* BaSnO3(100) (Pm-3m) with a SrF2(110) (Fm-3m) overlayer, lattice match 4: r2SCAN+rVV10 with HSE06 band edges valence offset (film less substrate) -2.86 eV, conduction offset (film less substrate) 3.63 eV